Computed values

Crystal	System	Theory	Result
polar orthorhombic Hf0.5Zr0.5O2 (space group Pca2₁)	(111) film, in-plane biaxial strain +1%, a single quasi-random Hf16Zr16O64 configuration	r2SCAN+rVV10	effective coordination number of Hf 6.8; mean bond length of Hf 2.139 Å; effective coordination number of Zr 6.7; mean bond length of Zr 2.151 Å; effective coordination number of O 3.4; mean bond length of O 2.144 Å
monoclinic HfO2 (P21/c)	coherent with the (001) plane of the polar phase at -1% biaxial strain, in its own most stable orientation	r2SCAN+rVV10	effective coordination number of Hf 6.7; mean bond length of Hf 2.116 Å; effective coordination number of O 3.4; mean bond length of O 2.116 Å